First-principles data

r2SCAN+rVV10 run on ScPSe₄ (space group #12) finished: mean electron mass = 0.72 m_e
r2SCAN+rVV10 run on CsY₂InS₄ (space group #187) finished: mean electron mass = 0.77 m_e